Compound & Space group & Case & Functional & Remark & Result \\
\hline
fergusonite lutetium tantalate & C2/c, monoclinic & XPS Lu 4d signal, reference: lutetium, in space group 194 & r²SCAN & - & binding energy shift ΔE$_{B}$ -1.48 eV; initial-state contribution to the core-level shift -3.56 eV; final-state contribution to the core-level shift 2.08 eV \\
brownmillerite dicalcium aluminate & - & negative charge carriers (e⁻) & r2SCAN+SOC & - & maximum power factor divided by relaxation time at 300 K 2.8 ×10¹⁰ W/(m K² s); maximum power factor divided by relaxation time at 600 K 7.7 ×10¹⁰ W/(m K² s); maximum power factor divided by relaxation time at 900 K 13 ×10¹⁰ W/(m K² s) \\
Li2O2 & C2/m & - & r²SCAN & - & % change in a per 1% change in cell volume 0.38; axial strain ε$_{b}$ (%) at a volume strain of 1% 0.30; Δc/c$_{0}$ in percent at a ΔV/V$_{0}$ of 1% 0.30 \\
marcasite-type FeSe2 & Pnnm & electrons & r2SCAN+SOC & The undoped crystal's own electrons and holes change the coefficient by 10 μV/K or more up to 10¹⁸ per cm³ at 600 K and up to 10¹⁹ at 900 K, and the second set's often at heavier doping and lower temperature too. Those values hang on the gap, and on giving electrons and holes the same relaxation time. r2SCAN usually makes a gap too narrow & thermopower at 300 K for a doping level of 1e+18 cm⁻³ -638 uV/K; thermopower at 300 K for a doping level of 1e+19 cm⁻³ -441 uV/K; thermopower at 300 K for a doping level of 1e+20 cm⁻³ -255 uV/K; thermopower at 300 K for a doping level of 1e+21 cm⁻³ -116 uV/K \\
cobalt phosphoselenide & Pbca, orthorhombic & - & r2SCAN+SOC & The undoped crystal's own electrons and holes change the coefficient by 10 μV/K or more up to 10¹⁹ per cm³ at 900 K, and the second set's often at heavier doping and lower temperature too. Those values hang on the gap, and on giving electrons and holes the same relaxation time. r2SCAN usually makes a gap too narrow. HSE06 gives these bands a gap of 1.45 eV & number density of carriers of each sign without doping at 600 K 4.1e+16 cm^-3; number density of carriers of each sign without doping at 900 K 1.5e+18 cm^-3 \\
MgCdO2 & I-42d & - & r²SCAN & signs depend on the cell's orientation & ionic part of the EO coefficient r$_{41}$ 0.63 pm/V; ionic part of the EO coefficient r$_{63}$ 0.56 pm/V \\
chloropyromorphite (lead chlorophosphate) & - & - & r²SCAN & has imaginary modes & lowest phonon frequency ω$_{min}$ (imaginary shown as negative) -36 1/cm; frequency of the highest phonon mode 1084 1/cm \\
Ga4TeSe3 & P63mc & - & r2SCAN+rVV10 & - & energy above the convex hull 25 meV per atom; cohesive energy 3.43 eV per atom; D$_{calc}$ 5.15 g/cm^3; ΔH$_{f}$ (incl. SOC) -0.584 eV per atom \\
Ba$_{2}$ZrSe$_{2}$S$_{2}$ & I4/mmm, tetragonal & - & r2SCAN+rVV10 & - & root-mean-square displacement of Ba along one axis at 0 K 0.043 Å; root-mean-square displacement of Zr along one axis at 0 K 0.038 Å; root-mean-square displacement of Se along one axis at 0 K 0.049 Å; root-mean-square displacement of S along one axis at 0 K 0.057 Å \\
BaAu$_{2}$O$_{4}$ & I4$_{1}$/a, tetragonal & - & r²SCAN & - & root-mean-square displacement of Ba along one axis at 0 K 0.037 Å; root-mean-square displacement of Au along one axis at 0 K 0.029 Å; root-mean-square displacement of O along one axis at 0 K 0.056 Å \\
copper ultraphosphate & P$\bar{1}$, triclinic & - & r2SCAN and HSE06 & - & total (electronic + ionic) dielectric constant 5.3 \\
CoRh$_{3}$ & Pm$\bar{3}$m, cubic & - & PBEsol & - & EPC constant λ for minority-spin electrons 0.45; transport e-ph coupling strength of minority-spin electrons 0.49 \\
Ba(SCN)2 & C2/c & - & r²SCAN & - & mean Ba on-site force constant 77 N/m; mean C on-site force constant 750 N/m; mean N on-site force constant 577 N/m; mean S on-site force constant 221 N/m \\
KZnBe$_{3}$F$_{9}$ & P$\bar{6}$c2, hexagonal & - & r²SCAN & - & mean K on-site force constant 35 N/m; mean Zn on-site force constant 187 N/m; mean Be on-site force constant 301 N/m; mean F on-site force constant 158 N/m \\
ilmenite-type zinc metatitanate & - & p-type carriers & r2SCAN+SOC & - & thermopower at 600 K for a doping level of 1e+18 cm⁻³ 830 uV/K; thermopower at 600 K for a doping level of 1e+19 cm⁻³ 631 uV/K; thermopower at 600 K for a doping level of 1e+20 cm⁻³ 433 uV/K; thermopower at 600 K for a doping level of 1e+21 cm⁻³ 239 uV/K \\
Al1 Bi1 Hf2 Pd2 & #122 & - & HSE06+SOC & - & σ/τ (undoped, 300 K) 6e-05 ×10¹⁸ per Ω m s; σ/τ (undoped, 600 K) 0.040 ×10¹⁸ per Ω m s; σ/τ (undoped, 900 K) 0.46 ×10¹⁸ per Ω m s \\